Calculated properties

Calculations on tetragonal Cs2SnBr4I2 (space group No. 139) with PBEsol yield a ΔE_f of -1.32 eV per atom.
In the lab, NiSb2 (ε, Pnnm) shows a formation enthalpy of -74.1 kJ/mol. Calculations on cubic nickel diantimonide (space group No. 205) with BEEF-vdW (remark: doubtful: it includes the strain energy of another functional's geometry) yield a ΔE_f of -0.12 eV per atom.
With PBEsol, we obtain for Hf2Sn (space group I4/mcm) a ΔE_f of -0.35 eV per atom.
With HSE06, we obtain for orthorhombic TiNb3Co4Cu2 (space group No. 38) a ΔE_f of 0.15 eV per atom.
Calculations on MoRh2Al (space group P4/mmm) with r2SCAN yield a ΔE_f of -0.65 eV per atom.
With MACE-MPA-0 (machine-learned potential), we obtain for Fe5Co3Pd2 (space group C2/m) a ΔE_f of 0.02 eV per atom.
With MACE-MPA-0+D3(BJ) (machine-learned potential), we obtain for tetragonal Zr4O4TeS3 (space group No. 107) a ΔE_f of -2.50 eV per atom.
With PET-OMAD-S (machine-learned potential), we obtain for orthorhombic Zr5C4N (space group No. 71) a ΔE_f of -1.19 eV per atom.
Calculations on monoclinic PbCd2ZnSe4 (space group No. 8) with PET-MAD-S 1.6 (machine-learned potential) yield a ΔE_f of -0.68 eV per atom.
Calculations on rhombohedral ordered RbMo0.5W0.5Br6 (space group No. 166) with r2SCAN yield a ΔE_f of -1.09 eV per atom.
Calculations on SrLa4 (space group I4/mmm) with PET-OMat-S (machine-learned potential) yield a ΔE_f of 0.05 eV per atom.
Calculations on tetragonal ScAl3As4S16 (space group No. 82) with PET-OMat-S (machine-learned potential) yield a ΔE_f of -0.46 eV per atom.
With WC, we obtain for rhombohedral MoCo3Ge4 (space group No. 146) (remark: doubtful: it includes the strain energy of another functional's geometry) a ΔE_f of -0.11 eV per atom.
With optB88-vdW, we obtain for Bi2Si3O9 (space group P63/m) (remark: doubtful: it includes the strain energy of another functional's geometry) a ΔE_f of -2.47 eV per atom.
Calculations on tetragonal Y2IrIn (space group No. 123) with r2SCAN yield a ΔE_f of -0.78 eV per atom.
Calculations on Sc3Ru2Ir (space group P-3m1) with r2SCAN+SOC (remark: doubtful: it includes the strain energy of another functional's geometry) yield a ΔE_f of -0.80 eV per atom.
Calculations on La3LuTe2SeS (space group Pm) with r2SCAN yield a ΔE_f of -1.97 eV per atom.
As measured, CoSe2 (phase not stated) has a formation enthalpy of -118.4 kJ/mol, or -0.409 eV/atom (298.15 K, direct synthesis calorimetry). Calculations on trigonal cobalt diselenide (space group No. 164) with r2SCAN (remark: doubtful: it includes the strain energy of another functional's geometry) yield a ΔE_f of -0.30 eV per atom.
As measured, WB (I41/amd) has a formation enthalpy of -63 kJ/mol (α, tetragonal Bg α-MoB-type, 298 K). With HSE06, we obtain for alpha-WB (space group I41/amd) (remark: doubtful: it includes the strain energy of another functional's geometry) a ΔE_f of -0.39 eV per atom.
With PBEsol, we obtain for monoclinic Li3SbNi2O6 (space group No. 12) a ΔE_f of -1.50 eV per atom.
With HSE06, we obtain for trigonal Rb3HCl2 (space group No. 164) a ΔE_f of -1.42 eV per atom.
Calculations on monoclinic Ir3Se2Te4 (space group No. 12) with MS1 (remark: doubtful: it includes the strain energy of another functional's geometry) yield a ΔE_f of -0.31 eV per atom.
With WC, we obtain for tetragonal La3Ni2N3P2 (space group No. 139) (remark: doubtful: it includes the strain energy of another functional's geometry) a ΔE_f of -1.42 eV per atom.
Calculations on TiRu6Al5 (space group Cmmm) with HSE06 (remark: doubtful: it includes the strain energy of another functional's geometry) yield a ΔE_f of -0.88 eV per atom.
Calculations on monoclinic SrMg5Se2S4 (space group No. 5) with LDA (remark: doubtful: it includes the strain energy of another functional's geometry) yield a ΔE_f of -1.56 eV per atom.
Calculations on rhombohedral LuY2Fe3Co6 (space group No. 166) with N12 (remark: doubtful: it includes the strain energy of another functional's geometry) yield a ΔE_f of -0.16 eV per atom.
Calculations on a two-dimensional crystal of monoclinic Sc2BiSbTe6 (space group No. 6) (layer count 1) with PET-OMat-S+D3(BJ) (machine-learned potential) yield a ΔE_f of -0.59 eV per atom.
With RPA@r2SCAN, we obtain for trigonal VSiGe (space group No. 151) a ΔE_f of -0.26 eV per atom.
Calculations on Ti6TeSe (space group Pm-3) with r2SCAN yield a ΔE_f of -0.39 eV per atom.
With PBEsol, we obtain for TaNi4Ga (space group C2/m) a ΔE_f of -0.33 eV per atom.
In experiments on Ni2Si (Pnma), the formation enthalpy is -140.7 kJ/mol (298 K). Calculations on cubic dinickel silicide (space group No. 225) with HSE06 (remark: doubtful: it includes the strain energy of another functional's geometry) yield a ΔE_f of -0.38 eV per atom.
With r2SCAN+rVV10, we obtain for monoclinic La6NO5 (space group No. 12) a ΔE_f of -2.92 eV per atom.